Calculated properties

Within r2SCAN, Hf6Co5Ni (Immm) is found to have a plasma frequency ωp of 3.64 eV, a Fermi-surface rms average of vF of 3.95 ×10⁵ m/s, a figure of merit ρ0λ of 16.0 ×10⁻¹⁶ Ω m², a minimum plasma frequency of 3.31 eV, an ωp,max of 4.03 eV and a product of bulk resistivity and mean free path (ρ0λ) along the optimal axis of 13.0 ×10⁻¹⁶ Ω m².